crystal & space group & case & method & remark & magnetic moment [μ_B/atom] \\
\hline
UFe2CSi(100) surface & Cmcm, #63 & thickness t = 3.7 Å & PBEsol & - & 0.0 \\
tetragonal Sc$_{5}$MnCu$_{4}$ & P4/mmm & (110) face, 9.0 Å film & HSE06 & doubtful & 0.3 \\
HfTi3Au4 & Fmm2 & - & PBEsol & - & 0.3 \\
tetragonal Pt$_{3}$Ni$_{2}$Au & P4/mmm & - & r2SCAN & - & 0.5 \\
orthorhombic TiMnSb & Pnma & (010) face, 3.8 Å film & LDA & doubtful & 0.7 \\
hexagonal La$_{3}$Co$_{3}$Sb & P6$_{3}$/m & (0001) face, 8.5 Å film & PBEsol & - & 0.0 \\
monoclinic Na$_{2}$UO$_{3}$ & C2/m & (010) face, 5.1 Å film & rVV10+U & - & 0.3 \\
RbVBr$_{3}$ & - & (10-10)-oriented film, about 13 Å thick, with Cs for the outermost Rb & HSE06 & - & 0.6 \\